Computed values

* CoPtNiAl (space group R3m), (11-20) surface, 8.1 Å film: DFT-HSE06 (remark: doubtful) WF 4.3 eV
* BaSi2, thin film exposing the (010) face, ~8 Å thick, outermost Ba replaced by Ca: DFT-HSE06 WF 3.6 eV
* TiNb4Mo5(110) (space group P4/mmm, #123), 9.0 Å thick film: DFT-HSE06 WF 4.6 eV
* Mg7Zn2Al2(100) (space group C2/m, #12), 10.6 Å thick film: DFT-PBEsol WF 3.7 eV
* ZrPtSi(10-10) (space group P6_3mc, #186), 14.6 Å thick film: DFT-r2SCAN WF 4.9 eV
* RuCuAl3 (space group I4mm), (110) surface, 8.8 Å film: MVS WF 4.5 eV
* Y2PdGa (space group Fm-3m), (110) surface, 5.0 Å film: DFT-r2SCAN WF 3.3 eV
* LaNi2BiAs (space group P4/nmm), (100) surface, 8.8 Å film: WC (remark: doubtful: the cells may differ in a second way, such as a distortion that only some of them made, so their differences needn't come from the stated change) WF 4.0 eV